DFT results

* Sm2HfN3 (C2/c), (131)-oriented surface: r2SCAN meta-GGA (remark: on (131), N next to Hf, H to Hf, N and Sm) r2SCAN NH3* dissociation barrier 0.33 eV, r²SCAN transition state energy for dissociative chemisorption of NH3 -0.49 eV
* ScTi3C3N (R3m): r2SCAN meta-GGA density ρ 4.73 g cm⁻³, signed distance to the hull of all other phases (positive above) 86 meV atom⁻¹, cohesive energy of the solid 6.91 eV per atom, density of states at the Fermi level 0.15 per eV per atom
* NiAs-type MgSe (P63/mmc): DD-RSH-CAM with spin-orbit coupling theoretical band gap 3.6 eV; vs measured: MgSe (zincblende, F-43m): band gap = 4.0 eV
* FrRbS (Pnma), (100) surface: HSE06, as a correction to r2SCAN+rVV10 HSE06 ionization potential 2.95 eV, EA (HSE06, most stable surface) 0.13 eV